First-principles data

compound & space group & functional & modulus of rigidity (G) [GPa] & elastic modulus (E) [GPa] \\
\hline
Ni2ZrGe (nickel zirconium germanide) & P6_3/mmc & DFT-r2SCAN & 85 & 221 \\